With PBEsol, we obtain for Ge1 Hg1 Li2 S3 Se1 (P1) (P1 configuration, 50% heteroatomic pairs) an energy relative to the Cm ordering of 7.032 meV/atom.

Calculations on CuAu-I ordered In<sub>0.5</sub>Ga<sub>0.5</sub>As (P-4m2) with PET-MAD-S 1.6 (machine-learned potential) yield an energy relative to the Cmmm phase of -627.4 meV/atom.

Calculations on C<sub>14</sub>H<sub>4</sub>Se<sub>12</sub> (P-1) (lattice fixed to that of C<sub>14</sub>H<sub>4</sub>S<sub>12</sub>) with r2SCAN+D3(BJ)-ATM yield a conduction-band effective mass of 1.74 m_e.

Calculations on Ag1 O6 Ra2 Re1 (Fm-3m) with PET-MAD-S 1.6 (machine-learned potential) yield a G<sub>VRH</sub> of 29.90 GPa, a VRH-averaged elastic modulus E of 79.73 GPa, an elastic stiffness coefficient c<sub>11</sub> of 129.3 GPa, an elastic stiffness coefficient c<sub>12</sub> of 54.80 GPa, an elastic stiffness coefficient c<sub>44</sub> of 25.79 GPa and a ν<sub>VRH</sub> of 0.333.